Computed values

We ran DFT-r2SCAN on Rh (Fm-3m) (in uniaxial strain normal to (111), lateral lattice held) (remark: run without spin, though a magnetic state lies lower at the highest stress; past the first instability in r2SCAN) and found that its interatomic distance for the most elongated Rh–Rh neighbor pair under 12% tensile strain is 2.906 Å, its interatomic distance for the most elongated Rh–Rh neighbor pair under 15% tensile strain is 2.962 Å, its interatomic distance for the most elongated Rh–Rh neighbor pair under 18% tensile strain is 3.018 Å, its interatomic distance for the most elongated Rh–Rh neighbor pair under 21% tensile strain is 3.075 Å, its interatomic distance for the most elongated Rh–Rh neighbor pair under 24% tensile strain is 3.132 Å and its interatomic distance for the most elongated Rh–Rh neighbor pair under 27% tensile strain is 3.189 Å.